When TaMoO4 in P-42_1m, no. 113 is calculated with HSE06, the volume is 11.8 Å³ per atom.

We ran r2SCAN+U on PbVO4 in Pnnm, no. 58 and found that its volume is 15.9 Å³ per atom.

We ran r2SCAN on Pr12N7F2 in C2/m, no. 12 and found that its volume is 20.9 Å³ per atom.

When MgZnSnO4 in Imma, no. 74 is calculated with r2SCAN, the volume is 11.5 Å³ per atom.